Calculated properties

Q: What does HSE06 on r2SCAN geometries give for a Zn atom (bonded to 5 O; to 4 O without the defect; 2.99 Å from the defect) at an O vacancy holding one H (charge +1; as H on metal; the missing O was bonded to 1 In and 2 Zn; nearest metals Zn at 1.8 Å, In at 2.2 Å, Zn at 2.3 Å, In at 2.8 Å and Ga at 3.1 Å) in amorphous InGaZnO₄ quenched at 270 K/ps (remark: such values missed their lab check; a learned potential made the glass; includes a lasting rearrangement of the glass)?
A: The ⁶⁷Zn C_Q is -29.2 MHz.